Crystal	Space group	System	Method	Remark	Result
Ca₃MnNiO₆	R-3c, #167	neutral nickel-site vacancy (V_Ni), 44-atom supercell	r2SCAN meta-GGA	not the ground state; doubtful: the moment doesn't fit the electron count, so bands are partly filled on this k-mesh	net spin moment of the cell 19.44 μB; largest spin moment on one atom 2.563 μB
W₂Mo₃S₁₀	Cm, #8	-	N12	doubtful: it includes the strain energy of another functional's geometry	formation energy -0.86 eV per atom
BaCa₄Zn (1 1 0) surface	P4/mmm, #123	film thickness 8.1 Å	HSE06 hybrid DFT	-	calculated band gap 0.00 eV
Rb₂NaScBr₆	I4/m, #87	neutral interstitial bromine (Brᵢ), 30-atom supercell	DFT (PBEsol)	-	net spin moment of the cell 1 μB; largest spin moment on one atom 0.319 μB
Ca2Cu2Ga	Immm	(100) surface, 8.5 Å film	DFT (PBEsol)	doubtful	density of states within about 0.2 eV of the Fermi level 0.494 states/eV per atom
Au₉Sn (0 1 0) surface	C2/m, #12	film thickness 8.3 Å	r2SCAN meta-GGA	-	work function 4.92 eV
ScRuGa₅	P4/mmm, #123	neutral oxygen interstitial (Oᵢ), 28-atom supercell	r²SCAN+D3(BJ)	-	density of states within about 0.4 eV of the Fermi level 0.330 states/eV per atom
Cs₂CdTiO₄	I-4, #82	-	HSE06 hybrid DFT	-	median energy of the optical transitions 10.00 eV
AgSbTe₂	I4₁/amd, #141	-	DFT (PBEsol)	-	calculated gap between filled and empty levels 0.000 eV
FePt₄Pd (1 1 0) surface	P4/mmm, #123	film thickness 3.9 Å	r2SCAN meta-GGA	doubtful	surface energy 2.12 J/m²
Zr₃Mn₃Ge₂Si (10-10) surface	P-62m, #189	film thickness 5.7 Å	DFT (PBEsol)	-	spin polarisation near the Fermi level -27.66 %; largest spin moment on one atom 2.696 μB
VRuRhZn	F-43m, #216	-	r2SCAN meta-GGA	-	lattice constant a 5.961 Å; density 10.05 g/cm³; mean distance to the nearest neighbour 2.581 Å; shortest distance between two atoms 2.581 Å
A15 Cr₃Rh	Pm-3n, #223	hafnium-on-rhodium substitution (Hf_Rh), 25% Hf substitution	DFT (PBEsol)	-	density of states within about 0.4 eV of the Fermi level 1.216 states/eV per atom
Ba3Au4	-	(010) film, about 12 Å thick	DFT (PBEsol)	-	density of states within about 0.2 eV of the Fermi level 0.545 states/eV per atom
IrIn₃	Cmcm, #63	neutral iridium-site vacancy (V_Ir), In-rich case, periodic cell with 24 atoms	PET-MAD-S 1.6 (machine-learned potential)	-	formation energy 0.14 eV
Sc₄Te₃Se	C2/m, #12	-	PET-MAD-S 1.6 (machine-learned potential)	-	shear modulus (Hill average) 34.02 GPa; Young's modulus (Hill average) 87.63 GPa; highest zone-centre vibration of the computed cell 233.1 cm⁻¹; energy of mixing from ScTe and ScSe in the P63/mmc structure 30.13 meV/atom; Poisson's ratio (Hill average) 0.288; longitudinal speed of sound in a polycrystal 4.560 km/s
L12 UAl₃ (1 1 1) surface	-	film thickness 9.7 Å	LDA (VWN)	not the ground state	density of states within about 0.2 eV of the Fermi level 1.886 states/eV per atom; spin polarisation near the Fermi level 52.51 %; largest spin moment on one atom 2.043 μB
Sc₂S₂BrI	Pmm2, #25	tellurium-on-bromine substitution (Te_Br), substituted fraction x = 1/4	r²SCAN+D3(BJ)	-	net spin moment of the cell 1 μB; largest spin moment on one atom 0.549 μB
CsMgH₃	R-3m, #166	-	WC	-	calculated widest gap near the Fermi level 2.544 eV; calculated gap between filled and empty levels 2.544 eV
In₄AlGa₃S₆Se₂	-	sheet	r2SCAN meta-GGA	-	mean distance to the nearest neighbour 2.378 Å; height between the outermost atoms 5.029 Å; lattice constant a 7.532 Å; lattice constant b 13.08 Å; mean distance from Ga to its 4 nearest neighbours 2.447 Å; mean distance from Al to its 4 nearest neighbours 2.396 Å
Sr₂Mo₃WS₁₂	C2, #5	-	r2SCAN meta-GGA	-	mean distance from W to its 7 nearest neighbours 2.462 Å; mean distance from Mo to its 7 nearest neighbours 2.469 Å
KIBr₂	R-3m, #166	tellurium-on-bromine substitution (Te_Br), substituted fraction x = 1/14	HSE06 hybrid DFT	-	calculated gap between filled and empty levels 0.998 eV; net spin moment of the cell 1 μB; largest spin moment on one atom 0.542 μB
MoCoPt₁₄	P4/mmm, #123	neutral platinum-site vacancy (V_Pt) (site 3 of 5), 32 atoms per supercell, pure elements as reference	r2SCAN meta-GGA	-	formation energy 1.68 eV
La₅SnTe₄	I4/m, #87	lutetium-on-lanthanum substitution (Lu_La) (next to 1 Sn and 5 Te), substituted fraction x = 1/15	rev-vdW-DF2	doubtful: it includes the strain energy of another functional's geometry	substitution energy 0.96 eV